| Formula | Space group | Method | Remark | Longitudinal optical phonon frequency at the Γ point [cm-1] |
|---|---|---|---|---|
| copper(II) metaarsenite (CuAs2O4) | P42/mbc, #135 | HSE06+D3 | the highest of several in any direction | 817 |
| spinel ZnCr2S4 | Fd-3m | B3LYP | the highest of several | 386 |
| TbMnO3 | Pnma | PBE0 | the highest of several in any direction | 733 |
| C12A7 (Ca12Al14O33) | I-4, #82 | r2SCAN meta-GGA | the highest of several in any direction | 935 |
| chalcopyrite silver gallium sulfide | I-42d, #122 | r2SCAN+D4 | the highest of several in any direction | 396 |
| ruthenium dioxide (RuO2) | P42/mnm, #136 | HSE06 hybrid DFT | the highest of several in any direction | 793 |
| scheelite-type strontium molybdate | I41/a, #88 | B3LYP | the highest of several in any direction | 920 |
| cubic niobium carbide | - | r2SCAN-L | the same as its TO mode, since it is a metal in this method | 506 |
| delafossite copper gallium oxide | R-3m, #166 | r2SCAN meta-GGA | the highest of several in any direction | 757 |
| K3YF6 | P21/c | PBE+D3 | the highest of several in any direction | 455 |
| spinel zinc manganite | - | r2SCAN+D4 | the highest of several in any direction; with HSE06's ε∞ | 734 |
| LiV3O8 | P21/m | r2SCAN+D4 | the highest of several in any direction | 1069 |